Relaxed structures from a DFT study of O on As's site at the Al core of the 30° Shockley partial in AlAs (F-43m)

They can include metastable forms and reference structures, such as a clean host or a free molecule. Learned potentials proposed many of the starting structures, and made any amorphous part.

The defect in the dipole's cell (Al288As287O, charge +3), relaxed in r2SCAN:
576
Lattice="21.4726 -19.6914 0.9582 20.3661 19.6914 -0.876 0 0 16.0645" pbc="T T T"
As 12.516 9.404 -0.368
Al 14.851 10.221 -0.257
Al 28.769 10.25 -0.324
As 17.221 6.141 -0.201
As 24.186 6.142 -0.168
Al 19.543 6.953 -0.168
Al 26.484 6.981 -0.224
As 19.515 9.411 -0.189
As 26.463 9.427 -0.237
Al 21.834 10.227 -0.185
As 14.873 12.694 -0.243
As 21.834 12.685 -0.157
Al 17.211 13.507 -0.168
Al 24.149 13.502 -0.186
As 21.949 2.86 -0.078
Al 17.292 3.686 -0.13
Al 24.248 3.69 -0.094
As 17.266 15.971 -0.095
As 24.168 15.96 -0.115
Al 19.604 16.805 -0.066
Al 15.25 0.415 0.046
Al 22.089 0.408 0.048
As 13.003 -0.459 0.128
As 19.784 -0.412 0.058
As 26.826 -0.395 0.129
As 24.61 -3.684 0.226
Al 19.915 -2.866 0.176
Al 26.922 -2.854 0.245
Al 13.024 -2.921 0.279
Al 29.078 0.557 0.323
As 29.336 -6.977 0.402
As 31.701 -3.618 0.418
Al 10.749 -6.299 0.457
Al 31.668 -6.158 0.501
As 10.784 -3.89 0.465
As 8.406 -7.005 0.583
Al 6.102 -2.901 0.7
Al 34.053 -2.797 0.815
As 6.141 -0.429 0.839
Al 3.9 0.44 0.94
As 41.225 -0.42 1.031
As 33.927 -0.331 1.121
Al 38.923 0.417 1.081
As 4.23 2.882 1.195
Al 6.595 3.675 1.268
Al 34.523 3.752 1.45
As 6.651 6.136 1.374
As 34.573 6.197 1.494
As 32.204 3 1.634
Al 8.999 6.91 1.56
Al 11.349 10.224 1.622
As 11.444 2.814 1.666
As 13.71 6.132 1.716
Al 29.944 7.055 1.664
As 29.941 9.487 1.673
As 9.595 -0.612 1.75
Al 13.769 3.672 1.79
As 27.653 6.199 1.783
Al 16.041 6.949 1.794
Al 23.023 6.957 1.841
As 16.022 9.413 1.763
As 22.993 9.412 1.822
Al 18.351 10.227 1.816
Al 25.305 10.231 1.784
As 18.364 12.69 1.841
As 25.299 12.684 1.809
O 29.933 0.25 1.928
As 18.467 2.864 1.903
As 25.421 2.867 1.914
Al 20.779 3.682 1.919
Al 27.692 3.76 1.852
As 20.711 6.137 1.85
Al 20.689 13.509 1.86
As 20.734 15.971 1.935
Al 23.057 16.804 1.92
Al 21.071 -15.984 2.148
As 16.326 -0.411 2.109
As 23.262 -0.419 2.069
Al 11.79 0.4 2.056
Al 18.63 0.413 2.069
Al 25.549 0.41 2.062
As 18.747 -16.818 2.179
As 21.138 -13.525 2.235
Al 23.466 -12.71 2.25
As 21.095 -3.689 2.192
Al 16.451 -2.866 2.214
Al 23.405 -2.87 2.208
Al 31.752 0.66 2.231
Al 16.524 -12.684 2.292
As 16.532 -10.232 2.322
As 23.492 -10.245 2.283
Al 18.849 -9.417 2.281
Al 25.821 -9.444 2.334
As 18.831 -6.961 2.268
As 25.814 -6.971 2.313
Al 14.191 -6.154 2.346
Al 21.146 -6.146 2.257
As 14.152 -3.698 2.307
As 28.107 -3.683 2.316
Al 28.144 -6.195 2.393
Al 9.566 -3.012 2.39
As 30.495 -10.299 2.48
Al 11.9 -9.427 2.457
As 11.888 -6.986 2.49
As 32.845 -6.978 2.538
Al 30.497 -3.397 2.467
Al 7.242 -6.201 2.606
Al 35.187 -6.173 2.713
As 7.254 -3.752 2.66
Al 7.492 0.41 2.729
As 35.241 -3.698 2.778
Al 37.595 -2.88 2.874
As 2.82 -0.423 2.953
As 37.709 -0.415 3.042
Al 0.528 0.42 2.996
Al 35.402 0.416 3.079
As 7.817 2.818 3.263
As 35.652 2.869 3.404
Al 33.441 7.028 3.522
Al 10.189 3.578 3.608
As 10.182 6.063 3.598
Al 29.174 0.464 3.681
Al 31.126 3.888 3.658
As 31.111 6.3 3.656
Al 12.513 6.92 3.703
As 12.516 9.4 3.655
Al 28.778 10.264 3.701
As 14.951 2.855 3.839
As 28.893 2.905 3.818
As 17.214 6.135 3.818
As 24.194 6.144 3.85
Al 26.493 6.984 3.802
As 19.515 9.412 3.828
As 26.471 9.433 3.787
Al 14.849 10.221 3.761
Al 21.835 10.231 3.834
As 14.869 12.695 3.773
Al 17.205 13.508 3.848
Al 24.162 13.515 3.833
As 21.958 2.862 3.938
Al 17.281 3.676 3.892
Al 24.256 3.691 3.911
Al 19.539 6.952 3.851
As 21.844 12.692 3.86
As 17.254 15.974 3.925
As 24.212 15.978 3.902
As 26.858 -0.398 3.999
Al 19.589 16.804 3.952
As 22.212 -16.813 4.148
As 19.821 -0.414 4.075
Al 15.098 0.409 4.084
Al 22.116 0.411 4.071
Al 17.599 -15.98 4.196
Al 24.548 -15.989 4.167
Al 19.985 -12.699 4.25
As 17.623 -3.689 4.218
As 24.604 -3.685 4.231
Al 19.928 -2.868 4.192
As 12.758 -0.426 4.192
As 17.665 -13.521 4.281
As 24.62 -13.529 4.26
Al 26.956 -12.726 4.33
As 20.005 -10.239 4.285
Al 15.386 -9.412 4.342
Al 22.327 -9.424 4.288
As 15.365 -6.963 4.338
As 22.318 -6.961 4.273
Al 24.639 -6.15 4.31
Al 17.674 -6.144 4.278
Al 12.965 -2.879 4.3
Al 26.914 -2.849 4.302
As 26.99 -10.258 4.354
As 13.078 -10.232 4.43
As 29.342 -6.982 4.426
Al 29.326 -9.468 4.465
Al 31.689 -6.203 4.549
Al 10.693 -6.135 4.483
As 31.755 -3.695 4.522
As 10.649 -3.648 4.496
As 8.397 -6.98 4.605
Al 6.172 -2.899 4.714
Al 34.13 -2.857 4.796
As 6.42 -0.433 4.808
Al 4.076 0.41 4.929
Al 32.114 0.618 4.861
As 34.309 -0.415 5.116
As 41.176 -0.421 5.05
Al 38.885 0.423 5.085
As 4.257 2.866 5.202
Al 6.61 3.665 5.267
Al 34.549 3.768 5.427
As 6.658 6.13 5.379
As 34.589 6.209 5.506
As 32.262 2.965 5.604
Al 9.001 6.912 5.571
Al 11.35 10.219 5.648
As 11.4 2.785 5.708
As 13.697 6.114 5.739
Al 29.949 7.034 5.686
As 29.942 9.47 5.695
Al 13.745 3.647 5.818
Al 27.717 3.687 5.836
As 27.67 6.145 5.789
Al 16.031 6.941 5.811
As 16.017 9.407 5.781
As 22.992 9.408 5.84
Al 18.347 10.225 5.832
Al 25.303 10.227 5.803
As 25.293 12.678 5.832
As 30.176 -0.413 5.944
As 18.473 2.863 5.916
As 25.433 2.856 5.918
Al 20.785 3.681 5.932
As 20.712 6.136 5.866
Al 23.024 6.953 5.856
As 18.361 12.69 5.856
Al 20.687 13.511 5.874
As 20.735 15.974 5.946
Al 23.058 16.81 5.924
Al 25.648 0.41 6.025
As 16.343 -0.418 6.064
As 23.33 -0.415 6.074
Al 18.641 0.411 6.056
As 18.734 -16.814 6.186
Al 21.061 -15.983 6.162
As 21.134 -13.525 6.249
As 21.1 -3.685 6.212
Al 16.451 -2.872 6.213
Al 23.413 -2.87 6.221
Al 16.535 -12.677 6.304
Al 23.46 -12.705 6.265
As 16.537 -10.225 6.343
As 23.488 -10.245 6.299
Al 18.853 -9.413 6.299
As 18.833 -6.956 6.29
As 25.816 -6.976 6.327
Al 14.194 -6.162 6.345
Al 21.149 -6.144 6.276
As 14.152 -3.708 6.284
As 28.114 -3.702 6.319
Al 11.665 0.387 6.275
Al 11.898 -9.438 6.437
Al 25.817 -9.442 6.351
As 11.889 -6.997 6.436
Al 28.14 -6.171 6.407
Al 30.414 -2.825 6.374
As 30.496 -10.299 6.496
As 32.853 -6.99 6.582
Al 7.236 -6.212 6.639
Al 9.539 -3.009 6.63
Al 35.192 -6.182 6.74
As 7.232 -3.767 6.717
As 35.242 -3.709 6.82
Al 37.594 -2.885 6.905
As 2.839 -0.413 6.903
Al 0.539 0.422 6.971
Al 7.361 0.435 6.952
As 37.753 -0.421 7.1
Al 35.486 0.468 7.116
As 9.54 -0.603 7.253
As 7.777 2.854 7.3
As 35.664 2.906 7.413
Al 33.436 7.029 7.528
Al 10.165 3.597 7.639
Al 31.116 3.773 7.619
As 10.173 6.076 7.617
As 31.127 6.211 7.661
Al 12.509 6.923 7.723
As 12.516 9.401 7.678
Al 28.771 10.24 7.718
As 17.22 6.142 7.834
Al 26.499 6.953 7.803
As 19.512 9.412 7.845
As 26.469 9.405 7.796
Al 14.85 10.22 7.781
Al 21.832 10.227 7.849
As 14.873 12.692 7.8
Al 24.145 13.505 7.849
As 14.974 2.856 7.853
As 21.961 2.853 7.95
As 28.871 2.877 7.857
Al 17.292 3.686 7.904
Al 24.262 3.675 7.923
As 24.195 6.129 7.862
Al 19.542 6.954 7.866
As 21.831 12.686 7.877
Al 17.209 13.507 7.869
As 17.264 15.974 7.949
As 24.164 15.962 7.921
Al 29.037 0.435 7.976
Al 19.603 16.807 7.973
As 19.809 -0.411 8.087
As 26.766 -0.429 8.093
Al 15.251 0.415 8.081
Al 22.126 0.402 8.07
As 22.214 -16.812 8.156
Al 17.618 -15.97 8.214
Al 24.553 -15.99 8.172
As 17.608 -3.683 8.235
As 24.594 -3.697 8.249
Al 19.919 -2.866 8.206
As 13.003 -0.46 8.163
As 17.673 -13.515 8.297
As 24.623 -13.53 8.267
Al 19.992 -12.696 8.267
Al 26.961 -12.732 8.34
As 20.008 -10.239 8.302
Al 22.328 -9.426 8.305
As 22.317 -6.966 8.289
Al 24.637 -6.159 8.321
Al 17.663 -6.14 8.295
Al 13.024 -2.922 8.312
Al 26.91 -2.884 8.291
As 26.993 -10.261 8.367
As 13.055 -10.217 8.445
Al 15.373 -9.411 8.357
As 15.348 -6.958 8.356
As 29.338 -6.972 8.435
As 31.682 -3.613 8.435
Al 29.326 -9.456 8.48
Al 10.748 -6.302 8.492
Al 31.66 -6.118 8.535
As 10.784 -3.892 8.499
As 8.406 -7.013 8.622
Al 6.099 -2.899 8.735
Al 34.047 -2.893 8.811
As 6.135 -0.427 8.873
Al 3.893 0.442 8.975
As 34.31 -0.422 9.103
As 41.237 -0.418 9.072
Al 38.942 0.424 9.116
As 4.226 2.883 9.228
Al 6.592 3.677 9.3
As 6.649 6.139 9.407
Al 34.597 3.795 9.452
As 34.594 6.225 9.517
Al 32.26 0.672 9.604
Al 8.997 6.916 9.593
As 11.443 2.814 9.699
As 32.273 3.049 9.665
Al 29.96 7.003 9.687
As 29.948 9.446 9.705
Al 11.341 10.246 9.657
As 9.593 -0.612 9.784
Al 13.768 3.671 9.824
As 13.71 6.131 9.752
As 27.669 6.148 9.81
Al 16.04 6.951 9.828
As 16.021 9.415 9.801
Al 25.306 10.223 9.81
As 25.299 12.678 9.838
As 18.471 2.86 9.933
As 25.425 2.855 9.945
Al 20.786 3.676 9.946
Al 27.705 3.699 9.864
As 20.713 6.132 9.88
Al 23.026 6.949 9.868
As 22.994 9.405 9.852
Al 18.35 10.228 9.85
As 18.361 12.691 9.878
Al 20.686 13.511 9.895
As 20.731 15.973 9.974
Al 23.054 16.806 9.955
As 16.336 -0.413 10.14
As 23.296 -0.423 10.106
As 30.196 -0.4 10.143
Al 11.788 0.4 10.088
Al 18.645 0.409 10.098
Al 25.592 0.409 10.089
As 18.745 -16.811 10.207
Al 21.072 -15.983 10.18
As 21.094 -3.689 10.224
Al 16.453 -2.869 10.246
Al 23.407 -2.878 10.236
As 21.14 -13.524 10.266
Al 16.545 -12.67 10.319
Al 23.467 -12.71 10.281
As 23.492 -10.247 10.315
Al 18.854 -9.412 10.312
As 18.831 -6.957 10.3
As 25.818 -6.973 10.342
Al 21.147 -6.146 10.289
As 14.153 -3.702 10.339
As 28.122 -3.688 10.333
As 16.537 -10.222 10.353
Al 25.82 -9.44 10.364
Al 14.19 -6.159 10.378
Al 28.143 -6.162 10.417
Al 9.565 -3.013 10.423
Al 30.448 -2.867 10.4
As 30.493 -10.292 10.513
Al 11.899 -9.441 10.487
As 11.887 -6.998 10.522
As 32.831 -6.954 10.573
Al 7.24 -6.201 10.638
As 7.253 -3.752 10.692
Al 35.176 -6.175 10.755
As 35.219 -3.699 10.83
Al 7.49 0.413 10.761
Al 37.579 -2.891 10.917
As 2.814 -0.421 10.993
Al 0.522 0.422 11.043
As 37.752 -0.423 11.107
Al 35.498 0.479 11.147
As 7.816 2.82 11.294
As 35.666 2.915 11.446
Al 10.189 3.581 11.64
As 10.181 6.066 11.629
Al 33.447 7.011 11.556
Al 31.091 3.807 11.706
As 31.124 6.231 11.691
Al 12.511 6.927 11.735
As 12.512 9.41 11.685
Al 28.78 10.254 11.721
As 17.216 6.132 11.849
Al 26.496 6.972 11.819
As 26.473 9.423 11.809
Al 14.846 10.228 11.797
As 14.862 12.702 11.817
As 14.953 2.853 11.87
As 28.853 2.895 11.899
Al 17.283 3.673 11.921
Al 24.256 3.684 11.944
As 24.196 6.138 11.878
Al 19.54 6.949 11.88
As 19.516 9.409 11.858
Al 21.836 10.228 11.862
As 21.845 12.69 11.89
Al 17.2 13.508 11.885
Al 24.162 13.513 11.861
As 24.213 15.977 11.932
As 21.96 2.857 11.968
As 17.243 15.974 11.967
Al 19.582 16.804 11.991
As 19.834 -0.416 12.109
As 26.763 -0.426 12.141
Al 15.1 0.406 12.112
Al 22.135 0.406 12.106
As 22.208 -16.811 12.185
Al 17.627 -15.966 12.236
Al 24.546 -15.987 12.201
Al 19.931 -2.87 12.226
As 12.76 -0.428 12.222
Al 29.022 0.47 12.172
As 17.672 -13.511 12.316
As 24.62 -13.528 12.293
Al 19.993 -12.694 12.283
As 20.006 -10.236 12.318
Al 22.328 -9.425 12.319
As 22.315 -6.964 12.305
Al 24.636 -6.159 12.334
Al 17.673 -6.146 12.311
As 17.625 -3.691 12.252
As 24.591 -3.696 12.266
Al 12.966 -2.881 12.331
Al 26.907 -2.884 12.304
Al 26.956 -12.722 12.363
As 26.99 -10.254 12.386
Al 15.384 -9.418 12.375
As 15.363 -6.968 12.37
As 29.336 -6.969 12.45
As 13.074 -10.247 12.463
Al 29.325 -9.452 12.496
Al 10.693 -6.14 12.513
As 10.65 -3.652 12.527
As 31.675 -3.61 12.485
As 8.399 -6.989 12.631
Al 31.656 -6.117 12.551
Al 6.172 -2.897 12.745
Al 34.043 -2.888 12.836
As 6.42 -0.432 12.84
Al 4.078 0.411 12.963
As 34.28 -0.413 13.116
As 41.166 -0.421 13.103
Al 38.873 0.425 13.163
As 4.258 2.867 13.235
Al 6.611 3.667 13.299
As 6.659 6.133 13.411
Al 34.591 3.789 13.501
As 34.593 6.222 13.552
Al 9.002 6.916 13.602
As 11.401 2.785 13.738
As 32.263 3.056 13.718
Al 29.946 7.033 13.707
As 29.942 9.468 13.715
Al 11.344 10.239 13.672
Al 32.265 0.675 13.77
Al 13.746 3.647 13.847
As 13.699 6.114 13.767
As 27.657 6.174 13.828
Al 16.033 6.939 13.841
As 16.019 9.406 13.811
Al 25.303 10.227 13.825
As 18.472 2.862 13.946
Al 27.68 3.73 13.895
As 20.712 6.136 13.895
Al 23.023 6.954 13.884
As 22.993 9.408 13.867
Al 18.349 10.222 13.863
As 18.363 12.686 13.887
As 25.294 12.677 13.858
Al 20.69 13.508 13.904
As 25.413 2.863 13.967
Al 20.783 3.681 13.962
As 20.738 15.97 13.975
Al 23.061 16.809 13.954
As 16.342 -0.42 14.093
As 23.311 -0.415 14.144
Al 18.638 0.41 14.082
Al 25.615 0.42 14.145
As 18.732 -16.813 14.235
Al 21.062 -15.982 14.203
As 21.101 -3.685 14.25
Al 16.451 -2.874 14.245
As 21.133 -13.524 14.285
Al 16.544 -12.671 14.343
Al 23.46 -12.704 14.3
As 23.489 -10.243 14.332
Al 18.855 -9.411 14.332
As 18.833 -6.955 14.323
Al 21.15 -6.144 14.309
As 14.151 -3.709 14.316
As 28.111 -3.695 14.347
Al 23.415 -2.871 14.26
As 30.192 -0.373 14.329
Al 11.666 0.387 14.305
As 16.538 -10.222 14.378
Al 25.817 -9.44 14.383
As 25.816 -6.972 14.359
Al 14.194 -6.163 14.378
Al 28.141 -6.17 14.432
Al 30.415 -2.85 14.433
As 30.495 -10.292 14.525
Al 11.899 -9.44 14.469
As 11.889 -6.999 14.467
As 32.839 -6.959 14.58
Al 7.237 -6.212 14.663
As 7.233 -3.768 14.744
Al 9.54 -3.009 14.66
Al 35.177 -6.157 14.778
As 35.202 -3.677 14.867
Al 37.568 -2.884 14.941
As 2.843 -0.415 14.936
Al 0.544 0.42 15.01
Al 7.365 0.436 14.982
As 37.668 -0.417 15.157
As 9.542 -0.603 15.283
Al 35.365 0.442 15.27
As 7.779 2.854 15.33
As 35.648 2.886 15.486
As 10.174 6.077 15.646
Al 33.436 7.042 15.58
Al 10.167 3.597 15.669
As 31.113 6.274 15.703
Al 12.51 6.924 15.749
Al 31.076 3.854 15.751
As 14.974 2.857 15.883
As 28.837 2.941 15.908
As 22.218 -16.814 16.192
Al 24.556 -15.99 16.205
Al 17.607 -15.978 16.264
As 17.665 -13.521 16.337
As 24.624 -13.53 16.3
Al 19.987 -12.699 16.303
As 20.008 -10.239 16.335
Al 22.329 -9.424 16.338
As 22.322 -6.961 16.323
Al 17.663 -6.14 16.329
As 17.606 -3.683 16.268
Al 26.962 -12.734 16.373
As 26.992 -10.262 16.4
Al 15.375 -9.406 16.394
As 15.349 -6.954 16.39
Al 24.642 -6.15 16.351
As 13.057 -10.207 16.481
Al 29.326 -9.466 16.513
